Calculated properties

orthorhombic InOCl in No. 59
functional: r2SCAN+rVV10, averaged at 300 K
direction-averaged hole mass: 1.70 m0

orthorhombic CsYZnSe₃ in No. 63
functional: r2SCAN, averaged at 300 K
direction-averaged hole mass: 0.72 m0

rhombohedral TlGaF₆ in No. 148
functional: r2SCAN+rVV10, averaged at 300 K
direction-averaged hole mass: 4.07 m0

trigonal SrTiTeO₆ in No. 149
functional: r2SCAN+rVV10, averaged at 300 K
direction-averaged hole mass: 6.42 m0

rhombohedral PbZnF₆ in No. 148
functional: r2SCAN+rVV10, averaged at 300 K
direction-averaged hole mass: 3.01 m0

Cs2TiI6 in Fm-3m
functional: r2SCAN+rVV10, averaged at 300 K
direction-averaged hole mass: 1.09 m0

KInClF3 in Cmcm
functional: r2SCAN+rVV10, averaged at 300 K
direction-averaged hole mass: 6.31 m0

orthorhombic BaBiO₂I in No. 63
functional: r2SCAN, averaged at 300 K
direction-averaged hole mass: 2.71 m0

orthorhombic LiInO₂ in No. 33
functional: r2SCAN+rVV10, averaged at 300 K
direction-averaged hole mass: 2.45 m0

trigonal Li₂PbF₆ in No. 162
functional: r2SCAN+rVV10, averaged at 300 K
direction-averaged hole mass: 7.77 m0

Tl2PdCl3F in Amm2
functional: r2SCAN+rVV10, averaged at 300 K
direction-averaged hole mass: 0.64 m0

cubic K₂SiCl₆ in No. 225
functional: r2SCAN+rVV10, averaged at 300 K
direction-averaged hole mass: 1.82 m0

rhombohedral CaMgSn₂O₆ in No. 146
functional: r2SCAN+rVV10, averaged at 300 K
direction-averaged hole mass: 6.15 m0

hexagonal InGaO₃
functional: r2SCAN, averaged at 300 K
direction-averaged hole mass: 2.62 m0

orthorhombic YInF₆ in No. 38
functional: r2SCAN+rVV10, averaged at 300 K
direction-averaged hole mass: 7.96 m0

trigonal Li₂GeF₆ in No. 162
functional: r2SCAN+rVV10, averaged at 300 K
direction-averaged hole mass: 12.55 m0